First-principles data

According to ωB97M-V without VV10//ωB97X-D3(BJ), gaseous Mo(O)Me (name: methyloxomolybdenum) has a molecular dipole moment of 2.52 D.

At the PBE0-D3(BJ) level, gaseous Ag(Me-amd) (Me-amd: N,N'-dimethylacetamidinato) shows a dipole moment μ of 1.30 D, a HOMO eigenvalue of -5.08 eV, a calculated HOMO-LUMO separation of 3.11 eV, a zero-point vibrational energy of 340.8 kJ/mol, a standard molar entropy S°_m(298 K) of 410 J/(mol K) and a strongest infrared absorption peak, harmonic wavenumber of 1582 cm^-1.

At the scalar-relativistic r²SCAN level, a pair of neutral Zn and Pb atoms in vacuum (lowest electronic state found, positive when Pb carries the partial positive charge) shows a dipole moment at a separation of 0.8 Å of -0.96 D, a dipole moment at a separation of 0.9 Å of 0.00 D, a dipole moment at a separation of 1 Å of -0.44 D, a dipole moment at a separation of 1.1 Å of -0.23 D, a dipole moment at a separation of 1.2 Å of 0.59 D and a dipole moment at a separation of 1.3 Å of 0.51 D.

According to scalar-relativistic r²SCAN, a pair of neutral Li and Na atoms in vacuum (lowest electronic state found, positive when Na carries the partial positive charge) has a dipole moment at a separation of 0.25 Å of -0.68 D, a dipole moment at a separation of 0.3 Å of -0.74 D, a dipole moment at a separation of 0.35 Å of -0.66 D, a dipole moment at a separation of 0.4 Å of -0.39 D, a dipole moment at a separation of 0.45 Å of -1.84 D and a dipole moment at a separation of 0.5 Å of -0.59 D.